At the DFT (r2SCAN) level, As2BaPdRh (space group I-4m2) shows a plasma frequency of 4.24 eV, a rms Fermi velocity of 4.51 ×10⁵ m/s, a resistivity times mean free path of 12.9 ×10⁻¹⁶ Ω m², a lowest plasma frequency of 2.74 eV, a highest plasma frequency of 4.82 eV and a resistivity times mean free path along best axis of 9.99 ×10⁻¹⁶ Ω m².
At the DFT (r2SCAN) level, AgAlCu (space group C2/m) shows a unscreened plasma energy of free electrons of 7.57 eV, a least unscreened plasma energy over polarisations of 7.32 eV, a lowest plasmon of 12.80 eV, a plasmonic quality −ε1/ε2 at 633 nm of 0.31, a sunlight absorbed by an opaque piece of 29 % and a daylight through a 10 nm film of 21 %.
According to DFT (r2SCAN), B4BaRu4 (space group P4_2/n) has a quadrupole coupling size (Ru) of 88.3 MHz, a highest NQR line (Ru) of 24.2 MHz, a field gradient Vzz (B) of 1.31 ×10²¹ V/m², a field gradient's asymmetry (B) of 0.46, a quadrupole coupling size (B) of 1.28 MHz and a highest NQR line (B) of 0.664 MHz.
At the DFT (r2SCAN) level, AmN2Y (space group R-3m) shows a calculated band gap with spin-orbit coupling of 0.00 eV.
According to r2SCAN+rVV10, BaBiSn2Sr (space group Imm2) has a mean Bader basin volume (Ba) of 30.8 Å³, a mean Bader basin volume (Sr) of 22.2 Å³, a mean Bader basin volume (Sn) of 40.0 Å³ and a mean Bader basin volume (Bi) of 49.8 Å³.
At the DFT (r2SCAN) level, Hf2Mn (space group Cmcm) shows an electrons per atom (filled shells, Hf 5d) of 3.2, a band centre from the Fermi level (filled shells, Hf 5d) of -1.82 eV, an electrons per atom (filled shells, Mn 3d) of 5.5 and a band centre from the Fermi level (filled shells, Mn 3d) of -2.83 eV.
According to DFT (r2SCAN), Ca6PuO8 (space group Fm-3m) has a distance to the next valence band of its spin of 0.33 eV and a distance to the valence top of the other spin of 2.42 eV.
According to DFT (r2SCAN), AsBa5Ga5 (space group P-6m2) has a wavelength (dip in reflectance) of 430 nm and a reflectance (dip in reflectance) of 46 %.
At the DFT (r2SCAN) level, NbCuAuZn (space group P4mm) shows an electrons per atom (filled shells, Zn 3d) of 10 and a band centre from the Fermi level (filled shells, Zn 3d) of -7.70 eV.
At the DFT (r2SCAN) level, TmAu3Al7 (space group R-3c) shows a mean interband ε2 from 800 to 2500 nm of 24.
According to hybrid DFT (HSE06), Ca2Ni3PdSb4 (space group P-4m2) has a calculated band gap of 0.00 eV.
According to DFT (r2SCAN), SbSnTa (space group Fddd) has a reflectance (450 nm) of 51 %, a reflectance (550 nm) of 53 %, a reflectance (633 nm) of 53 % and a reflectance (650 nm) of 53 %.